pair of neutral F and Sb atoms in vacuum, lowest-energy spin-unrestricted solution found by scalar-relativistic r2SCAN => expectation value of S² (0.5 Å apart) 0.00, expectation value of S² (0.6 Å apart) 0.00, expectation value of S² (0.7 Å apart) 0.00, expectation value of S² (0.8 Å apart) 0.00, expectation value of S² (0.9 Å apart) 2.01, expectation value of S² (1 Å apart) 2.01